Calculated properties

With r2SCAN ΔSCF, we obtain for the complex formed by a Ca-for-Ga substitution and Be in an interstitial position in wurtzite gallium nitride (space group P6$_3$mc, no. 186) (charge +1, atom: Ca with 4 N at 2.22 to 2.29 Å, part of the defect) (remark: such values missed their lab check, which had only other elements) a core-level Ca 2p binding-energy shift (relative to Ca on Ga's site at charge -1) of 1.11 eV, an initial-state part of the Ca 2p shift (relative to Ca on Ga's site at charge -1) of 1.09 eV and a final-state (screening) part of the Ca 2p shift (relative to Ca on Ga's site at charge -1) of 0.02 eV. With r2SCAN ΔSCF, we obtain for the complex formed by a Ca-for-La substitution and H in an interstitial position in rhombohedral LAO (space group R$\bar{3}$c, no. 167) (charge 0, atom: Ca with 1 H at 2.26 Å, 11 O at 2.42 to 2.98 Å and 2 Al at 3.05 to 3.06 Å, part of the defect) (remark: such values missed their lab check, which had only other elements) a core-level Ca 2p binding-energy shift (relative to Ca on La's site at charge -1) of -0.08 eV, an initial-state part of the Ca 2p shift (relative to Ca on La's site at charge -1) of -0.03 eV and a final-state (screening) part of the Ca 2p shift (relative to Ca on La's site at charge -1) of -0.05 eV.